## gas-phase dissociative ionization e⁻ + BF3(OMe2) → BF3⁺ + Me2O + 2 e⁻
CCSD(T)//ωB97X-D3(BJ) results
remark: not checked against measurements
0 K thermochemical threshold energy: 16.24 eV

## alpha-Al₂O₃, Mg substituting for Al, charge 0, spin 1/2, about C1 symmetry, nucleus: O with 4 Al at 1.88 to 2.04 Å, 2.46 Å from the atom with the most spin
r2SCAN on HSE06 geometries results
remark: in a test radical the isotropic part was over 25% off the all-electron value
isotropic part of the ¹⁷O hyperfine tensor: -28.9 MHz
electron–nuclear dipolar coupling constant T for ¹⁷O (A∥ = A_iso + 2T): -32.0 MHz

## oxygen vacancy with incorporated hydrogen near the interface between amorphous Al₂O₃ and the amorphous InGaZn₄O₇ beneath it, 6.4 Å deep in a-InGaZn₄O₇, measured from interface 1
HSE06 hybrid DFT results
remark: one site in one model; the passivant doesn't stay bonded at the defect; this method missed its lab check
isotropic 115In hyperfine splitting constant of the atom bearing the most spin density, in the +2 charge state: 3435.3 MHz

## bare Mo(110) surface, tricarbonyl(trimethylenemethane)ruthenium adsorbed on a full inhibitor layer of acetic acid (bound by AcOH → C2H3O* + O* + ½ H2; 3.9 per nm²), supercell area of 1.54 nm²
optB88-vdW//r2SCAN+rVV10 results
remark: not checked against measurements; the inhibitors move aside, over an unknown barrier
adsorption energy for molecular (undissociated) adsorption, negative if favourable: -0.63 eV

## gas-phase dissociative ionization e⁻ + InMe2Br → InMe2⁺ + Br + 2 e⁻
CCSD(T)//ωB97X-D3(BJ) results
remark: not checked against measurements
0 K thermochemical threshold energy: 9.65 eV

## gas-phase reaction InCl2(OPh) → InCl2 + OPh
CCSD(T)//PBE0-D3(BJ) results
remark: not checked against measurements
bond dissociation enthalpy, ΔH_298: 223.2 kJ mol⁻¹

## S substituting for Si at the coincidence interface of B20 CoSi(001) with Ta-terminated WC-type TaN(0001), one solute atom per 1.54 nm², matched at 8:21 surface cells, rotated by 0°, TaN strained by -0.5% and -1.5%
r2SCAN meta-GGA results
remark: this method missed its lab check; an idealized interface, with no sites tried inside the TaN; the host has moments that may be an artifact; the interface was relaxed in a higher electronic state; the conductor would break within itself first
Rice-Wang embrittlement energy per solute atom, signed negative for embrittlers and positive for cohesion enhancers, solute ending up on the CoSi fracture surface: -0.61 eV
solute effect on work of separation, ΔW_sep per unit area, solute on the CoSi cleavage surface: -0.06 J/m^2

## AlP [F-43m], perfect screw dislocation, Burgers vector 1/2⟨110⟩, line along ⟨110⟩, core structure: glide set, reconstructed with a double period, dipole array with cores 19 Å apart
HSE06 on r2SCAN geometries results
remark: not checked against measurements
line energy of the dislocation, sum of core energy and elastic strain energy: 0.905 eV/Å

## H-covered Si(100)-p(2×1) with all dimers doubly occupied (one H per dimer Si), surface Si atom (bonded to 3 Si, and to O of the adsorbate; level with the adsorbate-free surface's top heavy atom) beside reacted benzaldehyde (turned into C7H7O (with H from the slab, on Si)), surface concentration Γ = 0.85 nm⁻²
r2SCAN+rVV10 results
remark: other products may be lower
shortest Si–Si bond: 2.36 angstrom
d_max(Si–Si): 2.40 angstrom
length of the Si-O bond to the adsorbed species: 1.65 angstrom

## GaN, Mo substituting for Ga, N↑ − N↓ equivalent to 1 μB at q = +2 and 2 μB at q = +1
HSE06 hybrid DFT results
mass-weighted lattice relaxation ΔQ between the +2 and +1 charge states: 1.14 amu^½ Å
maximum atomic displacement between charge states +2 and +1: 0.08 angstrom

## a-InGaZnO₄ cooled at a rate of 270 × 10¹² K/s, O vacancy (charge +1; the missing O was bonded to 1 In and 3 Zn; nearest metals In at 1.8 Å, Zn at 2.2 Å, Zn at 2.4 Å, Zn at 2.5 Å and Ga at 3.5 Å)
LAK on r2SCAN geometries results
remark: not checked against measurements; a learned potential made the glass; it may ionize in a larger cell; this form is never the stable one in HSE06
square root of the second central moment of the full EPR spectrum due to In, Ga and H hyperfine interactions: 345.1 mT
RMS field spread σB of the whole In, Ga and H EPR hyperfine pattern about its center of gravity (largest single-nucleus contribution excluded): 12.9 mT
spin participation number divided by the number of atoms in the cell (N ≈ 170): 0.044

## calcium- and hafnium-codoped wurtzite GaN, with 16.7% and 16.7% of cation sites occupied, respectively, (0001) film, εxx = εyy = -2%, single SQS cell (Ga₃₂Ca₈Hf₈N₄₈), single ferroelectric domain
r2SCAN+rVV10 results
remark: not checked against measurements
second-order elastic constant C11: 258 GPa
second-order elastic constant C12: 135 GPa
second-order elastic constant C13: 120 GPa
second-order elastic constant C33: 263 GPa
second-order elastic constant C44: 56 GPa